Calculated properties

the gas-phase ligand exchange Al(N(CH3)2)3 + Si2H6 → AlH(N(CH3)2)2 + CH3N(CH3)SiH2SiH3 | ωB97M-V//ωB97X-D3(BJ) (remark: not checked against measurements) | reaction enthalpy at 298 K 34.9 kJ/mol | Gibbs energy of reaction at 100 °C and 1 bar 20.4 kJ/mol | Gibbs energy of reaction at 200 °C and 1 bar 16.7 kJ/mol | Gibbs energy of reaction at 300 °C and 1 bar 13.0 kJ/mol | Gibbs energy of reaction at 400 °C and 1 bar 9.3 kJ/mol
protonolysis reaction B(CH$_3$)$_2$(OH)(g) + H$_2$O(g) → B(CH$_3$)(OH)$_2$(g) + CH$_4$(g) | r²SCAN-D4//ωB97X-D3(BJ) | reaction enthalpy at 298 K -133.9 kJ/mol
protonolysis reaction WCl$_4$I(g) + HI(g) → WCl$_3$I$_2$(g) + HCl(g) | PBE0-D3(BJ)//ωB97X-D3(BJ) (remark: the same calculation in ωB97M-V missed its lab check on transition metals' reaction enthalpies; strong spin-orbit coupling is left out) | reaction enthalpy at 298 K -1.3 kJ/mol
the gas-phase protolysis SiHCl2OH + H2O → SiHCl(OH)2 + HCl | r²SCAN-D4//ωB97X-D3(BJ) | reaction enthalpy at 298 K -15.2 kJ/mol
gas-phase ligand exchange Ti(CH3)2Cp2 + SiH3N(CH3)2 → Ti(N(CH3)2)(CH3)Cp2 + SiH3CH3 | ωB97M-V//ωB97X-D3(BJ) (remark: not checked against measurements) | reaction enthalpy at 298 K -22.3 kJ/mol | Gibbs energy of reaction at 100 °C and 1 bar -12.7 kJ/mol | Gibbs energy of reaction at 200 °C and 1 bar -10.2 kJ/mol | Gibbs energy of reaction at 300 °C and 1 bar -7.8 kJ/mol | Gibbs energy of reaction at 400 °C and 1 bar -5.3 kJ/mol
gas-phase ligand exchange Ru(CH3)Cp(CO)2 + Zn(C2H5)2 → Ru(C2H5)Cp(CO)2 + Zn(C2H5)(CH3) | r²SCAN-D4//ωB97X-D3(BJ) (remark: not checked against measurements) | reaction enthalpy at 298 K -17.1 kJ/mol
vapor-phase conversion of WH(O)Cl$_3$ and AlH$_3$ into WH$_2$(O)Cl$_2$ and AlH$_2$Cl by exchange of ligands | r²SCAN-D4//ωB97X-D3(BJ) (remark: not checked against measurements) | reaction enthalpy at 298 K -83.6 kJ/mol
the gas-phase protolysis In(CH3)F2 + HF → InF3 + CH4 | PW6B95-D3(BJ)//ωB97X-D3(BJ) | reaction enthalpy at 298 K -30.7 kJ/mol
protonolysis reaction Si(CH$_3$)$_4$(g) + CH$_3$CH$_2$OH(g) → Si(CH$_3$)$_3$(OCH$_2$CH$_3$)(g) + CH$_4$(g) | PW6B95-D3(BJ)//ωB97X-D3(BJ) | reaction enthalpy at 298 K -110.8 kJ/mol
gas-phase ligand exchange Cu(dmap)2 + Al(CH3)2Cl → Cu(dmap)Cl + Al(dmap)(CH3)2, dmap: 1-dimethylamino-2-propoxide | ωB97M-V//ωB97X-D3(BJ) (remark: not checked against measurements) | reaction enthalpy at 298 K -66.8 kJ/mol | Gibbs energy of reaction at 100 °C and 1 bar -70.0 kJ/mol | Gibbs energy of reaction at 200 °C and 1 bar -71.7 kJ/mol | Gibbs energy of reaction at 300 °C and 1 bar -73.6 kJ/mol | Gibbs energy of reaction at 400 °C and 1 bar -75.6 kJ/mol
gas-phase ligand exchange Cu(acac)2 + Al(CH3)3 → Cu(acac)(CH3) + Al(acac)(CH3)2, acac: acetylacetonate | r²SCAN-D4//ωB97X-D3(BJ) (remark: not checked against measurements) | reaction enthalpy at 298 K -93.4 kJ/mol
the gas-phase protolysis Pt(CH3)3Cp + CH3OH → Pt(CH3O)(CH3)3 + CpH | r²SCAN-D4//ωB97X-D3(BJ) (remark: the same calculation in ωB97M-V missed its lab check on transition metals' reaction enthalpies) | reaction enthalpy at 298 K 125.8 kJ/mol
the gas-phase ligand exchange SiBr4 + BCl3 → SiBr3Cl + BBrCl2 | ωB97M-V//ωB97X-D3(BJ) (remark: not checked against measurements) | reaction enthalpy at 298 K 5.9 kJ/mol | Gibbs energy of reaction at 100 °C and 1 bar -2.6 kJ/mol | Gibbs energy of reaction at 200 °C and 1 bar -5.1 kJ/mol | Gibbs energy of reaction at 300 °C and 1 bar -7.6 kJ/mol | Gibbs energy of reaction at 400 °C and 1 bar -10.2 kJ/mol
vapor-phase conversion of TiHCl$_3$ and SiH$_4$ into TiH$_2$Cl$_2$ and SiH$_3$Cl by exchange of ligands | PBE0-D3(BJ)//ωB97X-D3(BJ) (remark: not checked against measurements) | reaction enthalpy at 298 K 112.0 kJ/mol
ligand exchange Sn(N(CH$_3$)$_2$)4 + SiH$_2$Cl$_2$ → Sn(N(CH$_3$)$_2$)3Cl + SiH$_2$ClN(CH$_3$)$_2$ in the gas phase | PBE0-D3(BJ)//ωB97X-D3(BJ) (remark: not checked against measurements) | reaction enthalpy at 298 K -79.7 kJ/mol
vapor-phase conversion of Ta(CH$_3$)$_3$Cl$_2$ and Zn(C$_2$H$_5$)$_2$ into Ta(C$_2$H$_5$)(CH$_3$)$_3$Cl and Zn(C$_2$H$_5$)Cl by exchange of ligands | CCSD(T)//ωB97X-D3(BJ) (remark: not checked against measurements) | reaction enthalpy at 298 K 27.8 kJ/mol
gas-phase abstraction Rh(C5H4Et)(CO)2 + CH$_3$ -> Rh(cyclo[C(CH$_2$CH$_2$)CHCHCHCH])(CO)$_2$ + CH$_4$ | r²SCAN-D4//ωB97X-D3(BJ) (remark: the same calculation in ωB97M-V missed its lab check on transition metals' reaction enthalpies) | reaction enthalpy at 298 K -17.4 kJ/mol
gas-phase silyl group transfer between YCl$_3$ and SiHCl$_3$ producing Y(SiCl$_3$)Cl$_2$ and HCl | PBE0-D3(BJ)//ωB97X-D3(BJ) (remark: not checked against measurements; a species has a lower isomer; an atom bridges the metal and another atom in the product) | reaction enthalpy at 298 K 141.0 kJ/mol
protonolysis reaction CuI(g) + H$_2$O$_2$(g) → Cu(OOH)(g) + HI(g) | PBE0-D3(BJ)//ωB97X-D3(BJ) (remark: the same calculation in ωB97M-V missed its lab check on transition metals' reaction enthalpies) | reaction enthalpy at 298 K 162.6 kJ/mol
protonolysis reaction Ga(C$_2$H$_5$)F$_2$(g) + HF(g) → GaF$_3$(g) + C$_2$H$_6$(g) | PW6B95-D3(BJ)//ωB97X-D3(BJ) | reaction enthalpy at 298 K -60.6 kJ/mol
gas-phase silylation TaH3Cp2 + SiH4 → TaH3(SiH3)Cp + CpH | PBE0-D3(BJ)//ωB97X-D3(BJ) (remark: not checked against measurements) | reaction enthalpy at 298 K 257.6 kJ/mol
the gas-phase silylation SnCl2 + SiH2Cl2 → Sn(SiHCl2)Cl + HCl | CCSD(T)//ωB97X-D3(BJ) (remark: not checked against measurements) | reaction enthalpy at 298 K 129.1 kJ/mol
gas-phase reaction of Al(CH$_3$CH(CH$_3$)O)(CH$_3$)$_2$ with HBr to form Al(CH$_3$CH(CH$_3$)O)(CH$_3$)Br and CH$_4$ | ωB97M-V//ωB97X-D3(BJ) | reaction enthalpy at 298 K -166.7 kJ/mol | Gibbs energy of reaction at 100 °C and 1 bar -158.8 kJ/mol | Gibbs energy of reaction at 200 °C and 1 bar -156.6 kJ/mol | Gibbs energy of reaction at 300 °C and 1 bar -154.2 kJ/mol | Gibbs energy of reaction at 400 °C and 1 bar -151.7 kJ/mol
gas-phase oxidative addition Rh(C$_2$H$_4$)$_2$(acac) + GeH$_4$ → RhH(C$_2$H$_4$)$_2$(GeH$_3$)(acac), acac: acetylacetonate | PW6B95-D3(BJ)//ωB97X-D3(BJ) (remark: the same calculation in ωB97M-V missed its lab check on transition metals' reaction enthalpies; a species has a lower, rearranged form) | reaction enthalpy at 298 K 8.6 kJ/mol
the gas-phase protolysis WBr5 + CH3OH → W(CH3O)Br4 + HBr | PBE0-D3(BJ)//ωB97X-D3(BJ) (remark: the same calculation in ωB97M-V missed its lab check on transition metals' reaction enthalpies; strong spin-orbit coupling is left out) | reaction enthalpy at 298 K -35.7 kJ/mol
vapor-phase conversion of HfF$_4$ and SiCl$_4$ into HfClF$_3$ and SiCl$_3$F by exchange of ligands | r²SCAN-D4//ωB97X-D3(BJ) (remark: not checked against measurements) | reaction enthalpy at 298 K -31.9 kJ/mol
the gas-phase silylation CoCl2 + SiH2Cl2 → Co(SiHCl2)Cl + HCl | CCSD(T)//ωB97X-D3(BJ) (remark: not checked against measurements; a ground state's spin is unsure; an atom bridges the metal and another atom in the product) | reaction enthalpy at 298 K 144.6 kJ/mol
gas-phase protolysis Sc(Me-amd)3 + HCl → Sc(Me-amd)2Cl + HMe-amd, HMe-amd: N,N'-dimethylacetamidine, Me-amd: N,N'-dimethylacetamidinate | r²SCAN-D4//ωB97X-D3(BJ) (remark: the same calculation in ωB97M-V missed its lab check on transition metals' reaction enthalpies) | reaction enthalpy at 298 K -48.5 kJ/mol
vapor-phase conversion of TaI$_5$ and SiH(CH$_3$)$_3$ into TaHI$_4$ and SiI(CH$_3$)$_3$ by exchange of ligands | CCSD(T)//ωB97X-D3(BJ) (remark: not checked against measurements) | reaction enthalpy at 298 K 1.9 kJ/mol
the gas-phase protolysis NiCl2 + CH3CH(CH3)OH → Ni(CH3CH(CH3)O)Cl + HCl | PBE0-D3(BJ)//ωB97X-D3(BJ) (remark: the same calculation in ωB97M-V missed its lab check on transition metals' reaction enthalpies) | reaction enthalpy at 298 K 50.3 kJ/mol
the gas-phase protolysis Ni(CH2CHCH2)Cp + HBr → Ni(CH2CHCH2)Br + CpH | ωB97M-V//ωB97X-D3(BJ) (remark: this method missed its lab check on transition metals' reaction enthalpies) | reaction enthalpy at 298 K 30.3 kJ/mol | Gibbs energy of reaction at 100 °C and 1 bar 14.0 kJ/mol | Gibbs energy of reaction at 200 °C and 1 bar 9.8 kJ/mol | Gibbs energy of reaction at 300 °C and 1 bar 5.9 kJ/mol | Gibbs energy of reaction at 400 °C and 1 bar 2.1 kJ/mol
gas-phase formation of AlBrCl2 and HCl from AlCl3 and HBr by protonolysis | ωB97M-V//ωB97X-D3(BJ) | reaction enthalpy at 298 K 1.9 kJ/mol | Gibbs energy of reaction at 100 °C and 1 bar -1.2 kJ/mol | Gibbs energy of reaction at 200 °C and 1 bar -1.9 kJ/mol | Gibbs energy of reaction at 300 °C and 1 bar -2.7 kJ/mol | Gibbs energy of reaction at 400 °C and 1 bar -3.4 kJ/mol